Computed values

Na3InP2O8 (C2/m) by r2SCAN+D3(BJ)-ATM -> calculated maximum gap around the Fermi energy 4.290 eV, calculated occupied-unoccupied gap 4.290 eV
Hf1 Nb2 S8 Ta1 (C2/m), 2D sheet, 1 monolayer by MS0 (remark: doubtful: it includes the strain energy of another functional's geometry) -> formation energy from the elements -1.2 eV/atom
(001)-oriented Mn1 Sb2 surface (Pa-3), t_film = 6.5 Å by GGA-PBEsol -> specific surface energy 0.3 J m⁻²
(010)-oriented Co1 Fe4 surface (Fmmm), t_film = 4.0 Å by HSE -> net spin moment 2.7 Bohr magnetons per atom
Ca1 Mg1 P2 Sr1, (110) surface slab, approximately 8 Å thick, indexed in the ordered unit cell, with Cd on the outermost Ca sites by LDA -> valence band maximum below the vacuum level 4.1 eV
Al2 As2 In3 N3 (Cm) by r²SCAN -> unit-cell edge length a 12.29 Å, b lattice parameter 3.653 Å, lattice parameter c 9.218 Å
(001)-oriented Co1 Pd1 Y4 surface (C2/c), t_film = 7.6 Å by GGA-PBEsol -> work function Φ 3.0 eV
WMo2CrN4 (P3m1) by LDA -> mean density of states in a window of roughly ±0.4 eV centred on E_F 0.507 states/eV per atom